First-principles data

H atom transfer from adsorbed CH₂N to the Al-terminated Al₃Ti(110) surface, leaving HCN* by rev-vdW-DF2 (remark: not checked against measurements) -> reaction energy E_rxn, non-interacting separate adsorbates 0.63 eV
a-In-Ga-O (cation ratio In:Ga = 1:2), O atom (bonded to 3 Ga; 3.30 Å from the defect) at interstitial H (charge -1; as H on metal; nearest metals Ga at 1.8 Å, In at 1.9 Å, In at 2.7 Å, Ga at 2.9 Å and Ga at 3.4 Å) by LAK on r2SCAN geometries (remark: such values missed their lab check; a learned potential made the glass; usually not the lowest form at this charge) -> ¹⁷O NMR quadrupolar coupling parameter C_Q 6.06 MHz
Si₄₆N₃₂C₂₆H₂₈ model of a-SiCN:H at 21 at% H, reaction Si-H + NH3 → Si-NH2 + H2 of one molecule with one Si-H bond, at one 1.49 Å bond picked as typical, with the attacked Si bonded to 1 H, 1 N and 2 C, and the leaving H to 1 Si by PBE0-D3(BJ) on r2SCAN+rVV10 geometries (remark: barely checked against measurements; the glass is a bond-switching model; this glass's gap and easiest reactions may be those of defects; probably about 0.2 eV too low, to judge by coupled cluster on molecules; the highest of 2 saddles; a higher saddle may lie on the way) -> E(TS) − E(free molecule) − E(empty glass) 1.67 eV
gaseous WF2, name: tungsten difluoride by B2GP-PLYP-D3(BJ)//ωB97X-D3(BJ) (remark: the singlet is spin-contaminated, so the true gap is probably about twice this; a ground state's spin is unsure) -> triplet-to-singlet electronic energy change 0.28 eV
reaction Al(CH3CH(CH2)CH3)2(dmap)* → Al(CH3CH(CH2)CH3)2* + dmap* on Al-terminated θ-CuAl2(001), dmap: 1-dimethylamino-2-propoxide by harmonic transition-state theory on RPBE//rev-vdW-DF2 (remark: the barrier may be too low, as DFT didn't follow the whole path; DFT didn't follow the whole path) -> log10 of the reverse rate coefficient in s⁻¹ per surface site at 300 °C, for unit coverages of the reacting species 5.2, log10 of the probability of reaction per surface impingement from the gas at 300 °C -13.3
adsorbed SiN(C(CH₃)(NCH₃))(CH₃) on the Co/Si-terminated (100) surface of CoSi by rev-vdW-DF2 -> shortest interfacial N–Si bond, adsorbate N to surface Si 1.92 Å, shortest interfacial N–Co bond, adsorbate N to surface Co 2.03 Å, shortest interfacial C–Co bond, adsorbate C to surface Co 2.36 Å, shortest interfacial Si–Co bond, adsorbate Si to surface Co 2.33 Å, shortest adsorbate-surface Si-Si bond length 2.47 Å, max. C-N bond length (adsorbate) 1.48 Å
amorphous Ga-Zn oxide (Ga:Zn = 1:5), H atom (neighbours Zn at 1.73 Å (which has 4 O), Zn at 1.80 Å (4 O); nearest O at 2.47 and 2.67 Å) at interstitial H (charge 0; as H on metal; nearest metals Zn at 1.7 Å, Zn at 1.8 Å, Zn at 3.0 Å, Zn at 3.2 Å and Zn at 3.3 Å) by r2SCAN (remark: a learned potential made the glass; this form is never the stable one in HSE06) -> ¹H a_iso 581 MHz, ¹H A-tensor principal value (smallest by absolute value) 580 MHz, ¹H hyperfine interaction along the principal axis of second-strongest coupling 581 MHz, largest-magnitude eigenvalue of the ¹H hyperfine matrix 583 MHz
zinc-blende GeSi, substitutional Br impurity at the Ge site by r2SCAN with HSE06 band edges (remark: a lower state may be missing) -> ZPL energy for hole capture by the 0 charge state 0.71 eV, relaxation energy for hole capture in charge state 0 0.22 eV, average phonon energy for hole capture in charge state 0 19 meV, lower bound to the Huang-Rhys S factor for hole capture at a centre in charge state 0 11.3, classical NMP hole-capture barrier (initial charge state 0) 0.28 eV, PL band width W(300 K) for hole capture by the 0 state 0.25 eV
AP-stacked bilayer SnS₂ along the sliding path from AbC AcB to AbC BaC, under a vertical pressure of 2 GPa, sites lettered from the bottom, anions in capitals by optB86b-vdW (remark: not checked against measurements; sensitive to the choice of valence shells) -> energy per unit length of a shear soliton (FK model) 1.067 eV/nm, γDW (tensile, Frenkel-Kontorova) 1.728 eV/nm, Frenkel–Kontorova soliton width for a tensile wall 3.94 nm
HfZrO4 (space group P-1), interstitial B, an ordered alloy, with the pure elements as reservoirs by HSE06 (remark: a lower state may be missing; not checked against measurements) -> energy of defect formation with the Fermi level at the gap centre -0.39 eV, preferred defect charge q with the electron chemical potential at mid-gap 3 e, formation energy at the VBM for charge state +3 -8.56 eV, formation energy at the VBM for charge state +1 -0.68 eV, formation energy at the VBM for charge state 0 4.13 eV, formation energy at the VBM for charge state -1 8.98 eV
cubic boron arsenide (space group F4̄3m, #216), substitutional Sb impurity at the B site, charge +1, 1 unpaired electron, no free-carrier scattering, 1e20 defects/cm³, 300 K, relaxation-time approximation by PBEsol (partly with r2SCAN force constants) + T-matrix and Boltzmann transport (remark: the same calculation in r2SCAN missed its lab check on dopants that give free carriers; leaves out scattering by the defect's spin or reorientation; from a small supercell, whose images affect the defect strongly) -> cut-off frequency below which phonon modes account for 50% of the lattice heat conduction 4.2 THz, phonon MFP Λ at κ_cum/κL = 50% 150 nm
amorphous In-Zn oxide (In:Zn = 1:3), O atom (bonded to 4 Zn; 2.55 Å from the defect) at interstitial H (charge -1; as H on metal; nearest metals Zn at 1.7 Å, Zn at 1.7 Å, Zn at 2.6 Å, Zn at 2.6 Å and Zn at 2.7 Å) by HSE06 on r2SCAN geometries (remark: such values missed their lab check; a learned potential made the glass; usually not the lowest form at this charge) -> ¹⁷O NMR quadrupolar coupling parameter C_Q -1.34 MHz
the reaction CH3C(CH2)N* + O* → CH3C(CH)N* + OH* on Mo(111) by rev-vdW-DF2 -> length of the breaking C-H bond in the transition state 1.43 Å, H-O bond length in the transition state (forming bond) 1.33 Å, magnitude of the imaginary frequency at the transition state in the rigid-slab approximation 1434 cm⁻¹, net Bader charge of the adsorbate at the transition state -2.25 e, zero-point vibrational energy correction to the forward reaction barrier -0.10 eV
aqueous Si-O scission with H₃PO₄ as the etching species (Si(OSiH₃)₃-OSiH₃ cluster for SiO₂), 3 further explicit waters, etchant at 1 mol/L, associative path by PBE0-D3(BJ)/SMD//B3LYP-D4 (remark: this method missed its lab check) -> Gibbs energy of activation at 25 °C taken as the largest increase from the reactants or any preceding minimum 77.6 kJ mol⁻¹, per-bond log10 TST rate (rate in s⁻¹) for 1 M etchant at T = 25 °C -0.8
electron-impact ion-pair formation from gas-phase WCl₅(SH) yielding WCl₅⁺ and SH⁻ by r2SCAN-D4//ωB97X-D3(BJ) (remark: not checked against measurements) -> 0 K thermochemical limit for the reaction 7.73 eV
cubic zirconium nitride (space group Fm3̄m, #225), substitutional Zn impurity at the N site by optB86b-vdW on r2SCAN geometries (remark: not checked against measurements) -> defect formation energy of dissolved Zn, chemical potentials set by bulk Zn and N₂ 6.62 eV
cubic iridium (space group Fm3̄m, #225), free-standing (110) slab, 0.68 nm thick,, 5 atomic layers, 300 K, current along [001] by r2SCAN (remark: not checked against measurements; magnetic here, unlike the bulk, perhaps spuriously; functionals differ widely on its moments) -> ballistic conductance per unit width G/W 11.4 G₀/nm, ballistic conductance per unit area 1.30 ×10¹⁵ S/m², ballistic conductance per area normalized to the bulk value 0.642, σ/σ_bulk (same constant τ) 0.429, majority-spin ballistic conductance fraction G_maj/(G_maj + G_min) 52 %
dissociative electron attachment to gas-phase AlH(NH₂)₂ yielding H⁻ and Al(NH₂)₂ by r2SCAN-D4//ωB97X-D3(BJ) (remark: not checked against measurements) -> 0 K thermochemical limit for the reaction 2.87 eV
zinc oxide, substitutional Mn impurity at the Zn site by DD-RSH-CAM (remark: this method missed its lab check on levels) -> free-to-bound emission linewidth at 300 K (electron capture in charge state +1) 0.80 eV
Si(SiH₃)F₂-SiH₃ + HF₂⁻ + NH₄⁺ (aqueous Si–Si cleavage, Si cluster model), 3 further explicit waters, etchant at 1 mol/L, its parts already together, associative path by r2SCAN-D4/SMD//B3LYP-D4 (remark: this method missed its lab check) -> ΔG(separated reactants → reactant complex) at 25 °C 22.0 kJ mol⁻¹, ΔG of TS1 for Si-F bond formation at 25 °C with respect to the separate reactants 22.5 kJ mol⁻¹, Gibbs free energy of the first intermediate (adduct) relative to the separated reactants at 25 °C -1.8 kJ mol⁻¹, G(INT2) − G(separated reactants) at 25 °C (bond broken, new group on the center) 53.4 kJ mol⁻¹, Gibbs free energy change ΔG from the free reactants to the 3rd intermediate (bond broken, central atom bearing a new group) at 25 °C 30.6 kJ mol⁻¹, ΔG(separated reactants → product complex) at 25 °C -124.5 kJ mol⁻¹
the gas-phase dissociative electron attachment e⁻ + NEtMe2 → NMe2⁻ + C2H5, parent molecule: ethyldimethylamine by PBE0-D3(BJ)//ωB97X-D3(BJ) (remark: not checked against measurements) -> 0 K thermochemical limit for the reaction 2.70 eV
a-SiO₂ (4.1 OH/nm²), band of the Si-O stretch of OH bonded to Si (mixed with the motion of the slab's own bonds; the lower in wavenumber of 2 such; 2 modes per cell) at the reacting site before the step O-H* + O-HfCl3* → (O)2HfCl2* + HCl (earlier: HfCl4 binds at O-H and loses Cl as HCl), 1.5 nm² cell by PBEsol (remark: not checked against measurements; one small patch, and a learned potential made the glass; rough, from few k-points) -> infrared intensity per cell, sum of the two in-plane polarizations 170 km/mol
an interstitial N2 molecule in amorphous Ga2O3, at a site beside a void where it rests at charge 0 as an N2 molecule, with N bonded to no metal, and N bonded to no metal, Fermi level at the conduction band minimum, against N2 gas by HSE06 (relaxed in HSE06) (remark: a learned potential made the glass; not checked against measurements; without dispersion; one site in one model) -> formation energy at charge 0 2.05 eV
surface reaction SiHCl₃* → SiHCl₂* + Cl* on the Ni-terminated δ-Ni₂Si(100) surface (axes b < a < c) by harmonic transition-state theory on optB88-vdW//rev-vdW-DF2 (remark: the same calculation in rev-vdW-DF2 missed its lab check on barriers; it probably has a faster way to split) -> lg(k_fwd/s⁻¹) at 200 °C 9.4, lg(k_fwd/s⁻¹) at 300 °C 9.9, lg(k_fwd/s⁻¹) at 400 °C 10.3, log10 of the reverse rate coefficient in s⁻¹ per surface site at 300 °C, for unit coverages of the reacting species 5.6, log10 of the probability of reaction per surface impingement from the gas at 300 °C 0.0